Relaxed structures from a DFT study of interstitial O at the threading screw (c-type) dislocation in GaN (P63mc)

They can include metastable forms and reference structures, such as a clean host or a free molecule. Learned potentials proposed many of the starting structures, and made any amorphous part.

The host after the guest has left (336 Ga and 336 N atoms), relaxed in r2SCAN:
672
Lattice="17.5781 -19.2567 2.5678 20.6375 19.2567 -2.5087 0 0 10.3674" pbc="T T T"
N 16.967 10.533 -1.304
N 23.311 10.573 -1.32
N 15.392 13.289 -1.314
N 24.9 13.331 -1.3
N 20.138 10.556 -1.236
N 18.554 13.31 -1.152
N 21.726 13.328 -1.152
N 23.302 16.094 -0.983
Ga 13.753 8.687 -0.875
Ga 26.52 8.728 -0.935
N 20.13 16.082 -0.921
Ga 24.928 11.476 -0.751
Ga 24.904 6.007 -0.75
Ga 16.942 8.699 -0.661
Ga 23.323 8.737 -0.697
Ga 15.354 11.44 -0.742
Ga 15.344 5.944 -0.643
Ga 20.133 8.72 -0.602
Ga 18.541 11.457 -0.591
Ga 21.733 11.473 -0.597
Ga 18.539 5.962 -0.516
Ga 21.723 5.986 -0.55
Ga 16.951 14.198 -0.511
Ga 23.329 14.221 -0.507
Ga 20.137 14.211 -0.436
Ga 16.954 3.209 -0.332
Ga 20.141 3.222 -0.309
N 4.255 3.241 -0.239
Ga 18.538 16.954 -0.201
Ga 21.717 16.964 -0.209
Ga 12.204 0.459 0.024
Ga 15.392 0.463 -0.011
Ga 18.585 0.467 -0.012
N 32.813 3.211 -0.024
N 7.501 3.231 0.073
N 9.272 0.386 0.24
Ga 2.637 2.288 0.241
Ga 23.416 -2.239 0.404
Ga 5.833 2.286 0.364
Ga 34.458 2.267 0.38
N 31.218 5.95 0.418
Ga 13.83 -2.287 0.478
N 29.563 3.171 0.526
N 9.054 5.952 0.529
Ga 31.254 2.236 0.616
N 28.342 -3.256 0.675
N 10.62 8.706 0.743
N 29.653 8.726 0.691
N 8.954 -3.147 0.77
N 10.744 3.214 0.824
Ga 32.862 5.011 0.81
N 28.051 5.962 0.844
N 29.821 -5.99 0.911
N 7.434 -5.925 0.904
Ga 24.965 -5.059 0.868
Ga 12.246 -5.027 0.898
Ga 10.639 -2.246 0.934
Ga 9.055 2.384 0.886
Ga 7.395 5.03 0.894
Ga 26.628 -2.592 0.959
N 12.221 5.946 0.998
N 26.481 8.734 1.021
Ga 10.651 -7.776 1.119
N 13.791 8.698 1.081
Ga 26.566 -7.799 1.152
N 26.43 3.216 1.178
Ga 29.689 4.999 1.222
N 24.876 5.979 1.204
Ga 8.985 7.776 1.188
N 15.384 11.451 1.212
N 24.899 11.499 1.205
Ga 28.189 -5.085 1.33
N 5.821 -3.163 1.314
N 31.412 -3.206 1.309
N 15.368 5.922 1.313
N 16.957 8.694 1.293
N 23.302 8.734 1.256
Ga 9.067 -4.988 1.351
N 27.525 0.223 1.356
N 13.799 3.138 1.446
Ga 10.583 5.022 1.414
N 18.542 5.939 1.439
N 21.712 5.96 1.404
N 20.129 8.714 1.351
N 18.549 11.467 1.362
N 21.721 11.486 1.356
N 16.974 14.221 1.443
N 23.311 14.254 1.448
Ga 7.48 -7.774 1.472
Ga 29.75 -7.821 1.527
N 23.296 3.2 1.534
Ga 28.109 7.794 1.485
N 20.138 14.237 1.518
N 34.544 -3.187 1.583
N 29.867 -0.388 1.61
Ga 28.071 2.28 1.611
N 16.965 3.167 1.625
N 20.136 3.185 1.646
Ga 12.163 7.784 1.575
N 7.169 -0.37 1.667
Ga 26.502 5.064 1.717
Ga 13.758 10.532 1.707
Ga 26.524 10.563 1.685
N 21.72 17.001 1.746
Ga 31.353 -5.071 1.799
Ga 5.882 -5.032 1.776
Ga 29.815 -2.307 1.833
N 4.174 -0.39 1.813
N 24.795 0.404 1.793
Ga 24.921 7.82 1.798
N 18.553 16.989 1.753
Ga 7.403 -2.254 1.887
N 1.038 -0.41 1.867
N 32.937 -0.415 1.909
N 36.094 -0.419 1.945
N 15.41 0.393 1.945
N 18.572 0.417 1.944
N 21.72 0.423 1.921
Ga 13.751 5.025 1.885
Ga 15.346 7.78 1.865
Ga 16.949 10.53 1.927
Ga 23.332 10.565 1.91
Ga 15.365 13.266 1.918
Ga 24.933 13.317 1.928
N 12.253 0.291 1.979
Ga 23.325 5.07 2.019
Ga 18.541 7.793 2
Ga 21.733 7.811 1.976
Ga 20.14 10.549 1.995
N 28.744 0.338 2.119
Ga 12.228 2.219 2.061
Ga 24.91 2.307 2.141
Ga 16.947 5.041 2.098
Ga 20.138 5.055 2.136
Ga 18.548 13.285 2.078
Ga 21.738 13.304 2.078
Ga 4.258 -2.28 2.192
Ga 32.948 -2.313 2.246
N 2.626 2.353 2.197
Ga 23.331 16.056 2.244
N 15.402 -16.031 2.303
N 18.616 -16.023 2.258
N 17.015 -2.34 2.275
N 20.203 -2.332 2.26
Ga 8.81 0.342 2.317
Ga 15.378 2.286 2.317
Ga 21.735 2.313 2.34
N 34.45 2.333 2.339
N 5.81 2.382 2.313
Ga 20.138 16.04 2.308
N 13.838 -2.364 2.43
N 23.404 -2.339 2.366
Ga 18.556 2.3 2.379
N 17.003 -13.292 2.5
N 20.214 -13.286 2.521
N 18.612 -5.076 2.492
N 13.788 -13.297 2.631
N 18.609 -10.551 2.613
N 17.01 -7.817 2.631
N 20.212 -7.81 2.636
N 15.418 -5.085 2.58
N 21.809 -5.071 2.564
Ga 26.252 -0.532 2.634
Ga 2.613 0.463 2.599
Ga 5.725 0.474 2.591
N 31.228 2.344 2.592
N 23.429 -13.288 2.712
N 15.401 -10.558 2.674
N 21.815 -10.55 2.707
Ga 16.998 -0.456 2.693
Ga 20.154 -0.445 2.684
Ga 23.28 -0.429 2.688
Ga 31.378 0.433 2.712
Ga 34.512 0.439 2.707
Ga 37.674 0.454 2.682
Ga 17.019 -16.973 2.808
N 13.811 -7.822 2.783
N 23.41 -7.812 2.799
N 24.992 -5.084 2.821
N 26.603 -2.466 2.816
Ga 13.845 -0.462 2.752
N 8.967 2.27 2.841
N 7.423 5.062 2.847
N 32.842 5.059 2.766
N 12.195 -10.547 2.882
N 12.233 -5.094 2.85
N 10.683 -2.422 2.894
N 25.019 -10.548 2.955
Ga 18.61 -3.205 2.979
Ga 21.786 -3.195 3.028
Ga 4.207 3.213 2.987
Ga 15.414 -14.23 3.115
Ga 18.607 -14.223 3.065
N 10.609 -7.776 3.076
N 26.607 -7.791 3.108
Ga 15.443 -3.215 3.063
Ga 10.722 -0.537 3.11
N 9.03 7.769 3.146
Ga 21.795 -14.221 3.161
Ga 17.013 -11.476 3.235
Ga 17.024 -5.966 3.205
Ga 20.201 -5.956 3.201
Ga 32.858 3.172 3.192
N 29.64 5.036 3.181
Ga 20.199 -11.47 3.254
Ga 15.427 -8.727 3.335
Ga 18.61 -8.717 3.265
N 9.012 -4.993 3.312
N 28.222 -5.047 3.284
Ga 24.927 -3.227 3.315
Ga 7.381 3.179 3.285
Ga 13.822 -11.479 3.367
Ga 23.384 -11.469 3.43
Ga 21.79 -8.716 3.353
N 7.434 -7.755 3.43
Ga 13.852 -5.981 3.375
Ga 23.369 -5.966 3.368
Ga 12.304 -3.245 3.359
N 10.625 4.972 3.376
N 28.067 7.797 3.442
Ga 12.235 -8.715 3.549
N 29.788 -7.798 3.483
N 27.907 2.401 3.54
N 12.2 7.755 3.533
Ga 10.641 -11.483 3.638
Ga 24.975 -8.713 3.59
Ga 31.284 5.936 3.643
N 26.488 10.567 3.641
Ga 10.656 -5.94 3.712
Ga 26.561 -5.949 3.704
N 5.848 -4.98 3.734
Ga 29.645 3.192 3.732
N 26.437 5.079 3.67
N 13.784 10.534 3.663
N 31.4 -5.059 3.752
N 29.894 -2.308 3.769
N 7.434 -2.172 3.847
N 13.792 4.987 3.842
Ga 8.979 5.925 3.754
N 15.371 7.767 3.821
N 24.885 7.822 3.752
Ga 9.062 -8.703 3.871
Ga 28.15 -8.717 3.936
Ga 28.213 -3.217 3.911
N 21.717 7.804 3.929
Ga 29.701 8.712 3.917
N 16.959 10.541 3.881
N 20.135 10.559 3.948
N 23.309 10.573 3.864
N 15.37 13.307 3.871
N 24.898 13.331 3.884
Ga 9.083 -3.169 3.975
N 12.241 2.176 4.007
Ga 10.566 3.136 4.015
N 23.29 5.05 3.972
N 18.546 7.784 3.953
Ga 10.57 8.698 3.97
N 18.544 13.316 4.033
N 21.722 13.329 4.032
Ga 29.752 -5.976 4.15
Ga 7.481 -5.934 4.131
N 4.261 -2.232 4.148
N 24.847 2.287 4.097
N 16.961 5.013 4.052
N 20.13 5.03 4.089
Ga 28.104 5.963 4.07
N 32.987 -2.28 4.2
Ga 28.098 0.609 4.212
Ga 12.153 5.93 4.225
Ga 26.521 8.726 4.249
N 23.297 16.094 4.201
N 15.38 2.245 4.271
N 18.552 2.263 4.333
N 21.712 2.273 4.294
Ga 13.747 8.698 4.308
N 20.119 16.085 4.264
Ga 26.464 3.286 4.426
Ga 24.907 6.004 4.436
Ga 15.344 11.453 4.441
Ga 24.927 11.476 4.433
Ga 31.368 -3.268 4.54
Ga 5.902 -3.178 4.538
N 5.858 0.537 4.524
Ga 15.342 5.949 4.54
Ga 16.939 8.704 4.522
Ga 23.323 8.735 4.487
N 16.978 -0.493 4.648
N 20.16 -0.483 4.64
N 23.326 -0.469 4.646
N 26.462 -0.395 4.557
N 2.658 0.503 4.552
N 37.697 0.493 4.636
Ga 21.725 5.983 4.634
Ga 20.132 8.721 4.582
Ga 18.536 11.461 4.593
Ga 21.731 11.474 4.587
N 13.779 -0.511 4.708
N 31.474 0.481 4.67
N 34.549 0.486 4.662
Ga 13.743 3.198 4.669
Ga 18.537 5.965 4.668
Ga 16.937 14.207 4.674
Ga 20.131 14.214 4.749
Ga 23.326 14.222 4.677
N 17.012 -16.918 4.765
Ga 34.537 -3.238 4.812
Ga 23.314 3.249 4.752
N 18.602 -3.229 4.934
Ga 29.896 -0.551 4.866
Ga 7.514 -0.404 4.906
N 4.257 3.243 4.945
Ga 16.951 3.212 4.852
Ga 20.139 3.227 4.875
N 18.607 -14.174 5.019
N 15.396 -3.235 5.02
N 21.809 -3.219 4.985
Ga 4.269 -0.45 5.047
Ga 18.521 16.957 4.984
Ga 21.71 16.965 4.976
N 15.406 -14.184 5.07
N 21.804 -14.164 5.115
Ga 1.075 -0.461 5.098
N 10.471 -0.408 5.091
Ga 24.919 0.545 5.073
N 17.008 -11.444 5.189
N 20.211 -11.437 5.207
N 18.613 -8.704 5.219
N 17.008 -5.97 5.16
N 20.217 -5.962 5.156
Ga 32.989 -0.511 5.152
Ga 36.122 -0.476 5.178
Ga 12.202 0.46 5.208
Ga 15.386 0.465 5.174
Ga 18.569 0.471 5.176
Ga 21.744 0.492 5.163
N 32.837 3.224 5.153
N 13.803 -11.452 5.322
N 15.406 -8.71 5.289
N 21.818 -8.701 5.307
N 13.799 -5.967 5.331
N 23.424 -5.955 5.324
N 12.171 -3.209 5.322
N 25.02 -3.193 5.255
N 7.502 3.233 5.257
N 23.413 -11.446 5.384
N 9.271 0.387 5.425
Ga 2.64 2.289 5.425
Ga 15.418 -16.061 5.529
Ga 18.606 -16.05 5.486
N 12.201 -8.706 5.506
N 25.016 -8.713 5.546
Ga 17.008 -2.285 5.504
Ga 20.192 -2.275 5.489
Ga 5.834 2.287 5.548
N 10.609 -11.466 5.595
Ga 23.368 -2.24 5.59
Ga 34.472 2.269 5.564
N 31.226 5.953 5.603
Ga 17.01 -13.305 5.729
N 26.611 -5.951 5.66
N 10.594 -5.938 5.671
Ga 18.609 -5.036 5.722
Ga 13.827 -2.286 5.662
N 29.589 3.173 5.689
N 9.055 5.955 5.713
Ga 20.195 -13.296 5.751
Ga 18.605 -10.547 5.843
N 9.021 -8.701 5.827
Ga 15.426 -5.042 5.811
Ga 21.794 -5.022 5.795
Ga 31.287 2.256 5.792
Ga 13.822 -13.314 5.857
Ga 23.378 -13.302 5.938
Ga 15.419 -10.555 5.904
Ga 21.792 -10.543 5.937
N 28.192 -8.723 5.893
Ga 17.016 -7.796 5.862
Ga 20.202 -7.787 5.866
N 28.216 -3.171 5.858
Ga 26.571 -2.164 5.863
N 10.619 8.713 5.927
N 29.655 8.726 5.874
Ga 13.831 -7.797 6.013
Ga 23.388 -7.783 6.029
N 8.953 -3.148 5.954
N 10.744 3.216 6.008
Ga 32.871 5.017 5.996
N 28.062 5.958 6.026
Ga 12.235 -10.553 6.109
N 7.433 -5.926 6.088
N 29.774 -5.947 6.105
Ga 12.245 -5.028 6.082
Ga 24.975 -5.003 6.054
Ga 10.638 -2.247 6.119
Ga 9.056 2.385 6.07
Ga 7.396 5.032 6.077
Ga 24.977 -10.553 6.183
N 12.221 5.948 6.181
N 26.484 8.731 6.205
Ga 10.65 -7.776 6.303
Ga 26.562 -7.782 6.334
N 13.789 8.704 6.263
N 26.485 3.173 6.369
Ga 29.698 4.988 6.404
N 24.892 5.964 6.388
Ga 8.986 7.78 6.371
N 23.306 8.729 6.44
N 15.381 11.457 6.395
N 24.899 11.498 6.389
Ga 9.066 -4.988 6.535
Ga 28.129 -5 6.501
N 5.819 -3.164 6.498
N 31.347 -3.164 6.494
N 15.369 5.923 6.496
N 16.957 8.695 6.476
N 20.13 8.713 6.535
N 18.548 11.468 6.545
N 21.721 11.485 6.54
N 13.802 3.138 6.63
Ga 10.583 5.023 6.598
N 18.545 5.938 6.623
N 21.718 5.956 6.587
N 16.971 14.227 6.626
N 23.311 14.253 6.632
Ga 7.479 -7.774 6.656
Ga 29.733 -7.792 6.708
N 23.318 3.192 6.707
Ga 28.113 7.791 6.668
N 20.136 14.238 6.702
N 34.516 -3.174 6.769
N 28.252 0.272 6.844
Ga 28.123 2.206 6.79
N 16.971 3.166 6.809
N 20.149 3.181 6.831
Ga 12.163 7.787 6.758
N 7.168 -0.37 6.851
N 29.575 -0.324 6.882
Ga 26.526 5.045 6.893
Ga 13.755 10.539 6.888
Ga 26.524 10.561 6.869
N 18.548 16.991 6.936
N 21.718 17.002 6.929
Ga 5.88 -5.033 6.96
Ga 31.323 -5.044 6.977
Ga 29.707 -2.271 6.992
N 4.171 -0.39 6.997
N 24.989 0.414 7.031
Ga 15.346 7.783 7.048
Ga 24.927 7.811 6.981
Ga 7.401 -2.254 7.072
N 1.029 -0.41 7.052
N 32.864 -0.402 7.109
N 36.069 -0.415 7.134
N 15.418 0.393 7.13
N 18.594 0.416 7.132
N 21.782 0.424 7.119
Ga 13.751 5.026 7.068
Ga 16.947 10.532 7.11
Ga 23.334 10.562 7.093
Ga 15.36 13.272 7.099
Ga 24.933 13.317 7.112
N 12.256 0.291 7.163
Ga 12.231 2.219 7.246
Ga 23.333 5.065 7.2
Ga 18.542 7.793 7.183
Ga 21.735 7.809 7.16
Ga 20.14 10.549 7.178
Ga 24.941 2.331 7.34
Ga 16.949 5.041 7.281
Ga 20.143 5.053 7.32
Ga 18.545 13.287 7.261
Ga 21.737 13.303 7.261
N 18.62 -16.021 7.442
Ga 4.255 -2.28 7.376
N 20.212 -2.328 7.445
Ga 32.905 -2.303 7.435
N 2.623 2.352 7.381
Ga 23.329 16.057 7.428
N 15.412 -16.027 7.487
N 17.019 -2.339 7.459
N 23.411 -2.324 7.546
Ga 8.81 0.341 7.5
Ga 15.382 2.286 7.501
Ga 21.755 2.314 7.528
N 34.437 2.334 7.523
N 5.809 2.381 7.497
Ga 20.135 16.042 7.491
N 13.84 -2.363 7.614
Ga 18.565 2.3 7.563
N 17.006 -13.289 7.684
N 20.217 -13.282 7.705
N 18.616 -5.072 7.676
N 21.814 -5.057 7.75
N 13.794 -13.292 7.814
N 18.611 -10.548 7.797
N 17.012 -7.815 7.815
N 20.216 -7.805 7.82
N 15.42 -5.083 7.764
Ga 26.635 -0.335 7.829
Ga 2.607 0.462 7.783
Ga 5.723 0.474 7.775
N 31.202 2.373 7.766
N 23.43 -13.284 7.896
N 15.404 -10.556 7.858
N 21.819 -10.542 7.891
N 26.623 -2.249 7.929
Ga 13.85 -0.462 7.936
Ga 17.011 -0.455 7.877
Ga 20.193 -0.442 7.868
Ga 23.393 -0.419 7.856
Ga 34.47 0.441 7.895
Ga 31.258 0.465 7.884
Ga 37.659 0.453 7.867
Ga 17.025 -16.972 7.993
N 13.812 -7.821 7.967
N 23.418 -7.791 7.984
N 12.234 -5.094 8.034
N 25.016 -5.025 8.009
N 8.967 2.269 8.025
N 7.423 5.061 8.031
N 32.84 5.058 7.952
N 12.197 -10.545 8.066
N 25.02 -10.54 8.139
N 10.683 -2.422 8.078
Ga 18.61 -14.221 8.249
Ga 15.446 -3.213 8.247
Ga 18.619 -3.2 8.162
Ga 21.805 -3.179 8.216
Ga 4.205 3.212 8.171
Ga 15.418 -14.227 8.299
Ga 21.797 -14.219 8.345
N 10.61 -7.775 8.26
N 26.608 -7.773 8.292
Ga 10.724 -0.537 8.293
N 9.03 7.766 8.329
Ga 17.015 -11.473 8.419
Ga 20.202 -11.465 8.437
Ga 18.613 -8.714 8.449
Ga 17.027 -5.964 8.389
Ga 20.208 -5.949 8.384
Ga 25.008 -3.134 8.426
Ga 32.841 3.17 8.381
N 29.632 5.033 8.368
Ga 15.428 -8.725 8.518
Ga 21.797 -8.705 8.534
Ga 23.39 -5.934 8.539
N 9.012 -4.993 8.495
N 28.206 -4.994 8.463
Ga 12.305 -3.245 8.542
Ga 7.38 3.178 8.469
Ga 13.824 -11.476 8.55
Ga 23.386 -11.465 8.613
N 7.434 -7.756 8.614
Ga 13.853 -5.98 8.559
N 10.626 4.97 8.559
N 28.068 7.802 8.625
Ga 12.236 -8.714 8.733
N 29.781 -7.781 8.664
N 12.203 7.75 8.716
Ga 10.643 -11.482 8.821
Ga 24.978 -8.703 8.772
N 27.908 2.349 8.764
N 26.438 5.093 8.842
Ga 31.278 5.933 8.825
N 13.798 10.517 8.844
N 26.489 10.569 8.824
Ga 10.656 -5.94 8.895
Ga 26.566 -5.928 8.883
N 5.847 -4.98 8.918
N 31.395 -5.044 8.93
N 29.896 -2.278 8.945
Ga 29.606 3.191 8.935
Ga 8.979 5.922 8.937
N 24.885 7.824 8.934
N 7.434 -2.172 9.03
N 13.794 4.984 9.025
N 15.376 7.76 9.003
Ga 9.062 -8.703 9.054
Ga 28.15 -8.71 9.118
Ga 28.191 -3.156 9.073
N 18.549 7.78 9.136
N 21.717 7.805 9.112
Ga 29.701 8.714 9.101
Ga 9.084 -3.169 9.159
N 12.242 2.175 9.192
Ga 10.567 3.134 9.199
N 16.963 5.009 9.235
N 23.286 5.056 9.153
Ga 10.571 8.691 9.154
Ga 29.746 -5.955 9.32
Ga 7.481 -5.935 9.315
N 4.26 -2.232 9.332
N 24.834 2.33 9.278
N 20.131 5.026 9.273
Ga 28.102 5.971 9.253
N 32.978 -2.271 9.383
Ga 12.153 5.926 9.409
N 15.382 2.244 9.455
N 18.555 2.26 9.517
N 21.719 2.272 9.48
Ga 26.468 3.31 9.597
Ga 31.36 -3.257 9.722
Ga 5.902 -3.178 9.722
N 2.653 0.502 9.735
N 5.856 0.536 9.707
Ga 27.681 0.552 9.743
N 16.988 -0.493 9.831
N 20.189 -0.482 9.821
N 23.402 -0.474 9.804
N 31.377 0.486 9.825
N 34.513 0.485 9.845
N 37.683 0.491 9.819
N 17.007 -16.919 9.949
N 13.783 -0.511 9.892
Ga 29.744 -0.524 9.932
Ga 13.744 3.196 9.853
Ga 23.308 3.261 9.948
Ga 34.53 -3.23 9.995
N 18.614 -3.226 10.118
Ga 7.514 -0.404 10.089
N 18.606 -14.175 10.203
N 15.401 -3.235 10.203
N 21.84 -3.211 10.176
Ga 4.266 -0.45 10.23
Ga 25.026 0.538 10.172
N 15.403 -14.185 10.255
N 21.804 -14.166 10.299
N 17.011 -5.969 10.343
N 20.221 -5.96 10.339
Ga 1.067 -0.461 10.28
Ga 32.923 -0.494 10.312
N 10.472 -0.408 10.274
Ga 21.79 0.483 10.332
N 17.007 -11.445 10.373
N 20.21 -11.438 10.39
N 18.614 -8.703 10.402
N 25.071 -3.212 10.414
Ga 36.1 -0.473 10.356
N 13.803 -11.452 10.506
N 15.407 -8.71 10.473
N 21.817 -8.704 10.488
N 13.8 -5.967 10.515
N 23.422 -5.965 10.498
N 12.173 -3.209 10.506
N 23.412 -11.448 10.568
Ga 15.409 -16.064 10.713
Ga 18.602 -16.051 10.67
N 12.201 -8.706 10.69
N 25.017 -8.717 10.729
Ga 17.015 -2.285 10.687
Ga 20.21 -2.273 10.671
N 10.608 -11.467 10.779
N 26.628 -5.964 10.848
Ga 17.008 -13.306 10.913
Ga 20.193 -13.298 10.934
N 10.595 -5.937 10.855
Ga 18.613 -5.034 10.905
Ga 13.82 -13.316 11.041
Ga 18.605 -10.547 11.027
N 9.022 -8.7 11.01
Ga 17.017 -7.795 11.045
Ga 20.203 -7.786 11.049
Ga 15.428 -5.042 10.994
Ga 21.799 -5.021 10.976
Ga 23.377 -13.303 11.121
Ga 15.419 -10.555 11.087
Ga 21.791 -10.546 11.119
N 28.199 -8.732 11.076
Ga 13.832 -7.797 11.197
Ga 23.385 -7.795 11.211
Ga 12.234 -10.554 11.292
Ga 24.977 -10.558 11.366
